First-principles data

compound  symmetry  theory  result
Ga2LaMgZn  I-4m2  r2SCAN  number of 5d electrons per lanthanum atom in filled states 2.3; EF-referenced center of mass of the occupied La 5d partial DOS -2.02 eV; number of 4f electrons per lanthanum atom in filled states 0.1; EF-referenced center of mass of the occupied La 4f partial DOS -1.41 eV; number of 3d electrons per zinc atom in filled states 9.9; EF-referenced center of mass of the occupied Zn 3d partial DOS -7.31 eV
P2PtS3Y6  C2/m  r2SCAN  number of 4d electrons per yttrium atom in filled states 2.0; number of 5d electrons per platinum atom in filled states 9.0; EF-referenced center of mass of the occupied Pt 5d partial DOS -3.69 eV; number of 3p electrons per phosphorus atom in filled states 4.0; EF-referenced center of mass of the occupied P 3p partial DOS -3.16 eV; number of 3p electrons per sulfur atom in filled states 4.7